Calculated properties

| Compound | Case | Theory | Remark | Result |
|---|---|---|---|---|
| Hf(NEtMe)4 adsorbed on fluorinated rutile SnO2(110), with 4.7 terminal F and 4.7 bridging F per nm² | molecularly adsorbed at 0.58 per nm² | r2SCAN+rVV10 | a lower structure may have been missed; at best metastable, as a reacted form is lower in r2SCAN+rVV10 | E_ads,nl (nonlocal dispersion part of the adsorption energy) -0.96 eV |
| OH on wurtzite ZnO(0001) fluorinated with 5.6 nm⁻² bridging F | molecularly adsorbed at 0.92 per nm² | r2SCAN+rVV10 | the program warned about an electronic state; a self-trapped state could be lower; the gap nearly closes, so it's sensitive to the cell and method; the slab has an unscreened polarization field | E_ads,nl (nonlocal dispersion part of the adsorption energy) -0.11 eV; change in zero-point vibrational energy on adsorption 0.14 eV; maximum harmonic frequency of the adsorbate 3820 cm⁻¹ |